[DFT (r2SCAN)] FeNi24Ga4Ge3 (#221), (110) face: specific surface energy = 2.2 J m⁻²
[r2SCAN+rVV10] BeMoO4 (#82), (213) face (remark: may be polar): specific surface energy = 0.6 J m⁻²
[r2SCAN+rVV10] Tl4Cu5Sc9S18 (P31m), (0001) surface: specific surface energy = 0.2 J m⁻²
[DFT (r2SCAN)] Ir3PdSi2 (#115), (112) face: specific surface energy = 2.1 J m⁻²
[DFT (r2SCAN)] CaCu5Al7 (#44), (010) face: specific surface energy = 1.3 J m⁻²
[DFT (PBEsol)] Bi6Cu5O12 (#2), (001) face: specific surface energy = 0.2 J m⁻²
[DFT (PBEsol)] NbMoN3 (#63), (021) face: specific surface energy = 1.4 J m⁻²
[r2SCAN+rVV10] K2AgBi (#63), (100) face: specific surface energy = 0.3 J m⁻²
[DFT (r2SCAN)] Zr2Fe3Pd (#166), (10-17) face: specific surface energy = 2.2 J m⁻²
[DFT (r2SCAN)] KNaLa2TiVO8 (P4mm), (100) surface: specific surface energy = 1.0 J m⁻²
[r2SCAN+rVV10] Cs3RbPtTe (Pmn21), (001) surface (remark: may be polar): specific surface energy = 0.4 J m⁻²
[DFT (r2SCAN)] Zn7PtTa16O48 (#12), (110) face: specific surface energy = 1.0 J m⁻²
[DFT (r2SCAN)] RbInO2 (#166), (0001) face: specific surface energy = 0.7 J m⁻²
[DFT (PBEsol)] MgSc2O4 (#227), (311) face: specific surface energy = 1.5 J m⁻²
[DFT (r2SCAN)] InAs3O9 (P21/c), (011) surface: specific surface energy = 0.6 J m⁻²
[DFT (r2SCAN)] Ag24RuSb7O32 (#5), (100) face: specific surface energy = 0.9 J m⁻²
[DFT (r2SCAN)] W4BeB4 (#63), (101) face: specific surface energy = 2.5 J m⁻²
[DFT (r2SCAN)] Y2RuIr (Pmma), (001) surface: specific surface energy = 1.1 J m⁻²
[r2SCAN+rVV10] Cu2BeSiTe4 (#7), (110) face: specific surface energy = 0.4 J m⁻²
[DFT (r2SCAN)] Ba4Ce3HfO12 (#167), (10-11) face: specific surface energy = 0.9 J m⁻²
[r2SCAN+rVV10] CuInHfS4 (#74), (121) face: specific surface energy = 0.7 J m⁻²
[DFT (r2SCAN)] Hf3Co2CuInSb2 (#44), (110) face, spin-restricted: specific surface energy = 2.0 J m⁻²
[DFT (r2SCAN)] Sc5Zr2Ta3Os10 (#139), (114) face: specific surface energy = 3.1 J m⁻²
[r2SCAN+rVV10] RbLa4InTe4 (#12), (010) face: specific surface energy = 0.7 J m⁻²
[r2SCAN+U] RhTiVO6 (#102), (210) face (remark: may be polar): specific surface energy = 1.2 J m⁻²
[DFT (r2SCAN)] Y2AcS4 (#63), (130) face: specific surface energy = 0.7 J m⁻²
[DFT (r2SCAN)] ZrGa2Al (#123), (211) face: specific surface energy = 1.1 J m⁻²
[DFT (r2SCAN)] YZrRe3Os (#187), (10-11) face: specific surface energy = 2.7 J m⁻²
[r2SCAN+rVV10] Si3Te4 (#166), (0001) face: specific surface energy = 0.2 J m⁻²
[r2SCAN+rVV10] Li2CaMg2ON2 (#166), (10-14) face: specific surface energy = 1.0 J m⁻²
[r2SCAN+U] NiMnAl2O6 (#2), (011) face: specific surface energy = 1.6 J m⁻²
[DFT (r2SCAN)] La3As5O12 (#146), (3-1-21) face (remark: perhaps lowered by a distortion): specific surface energy = 0.5 J m⁻²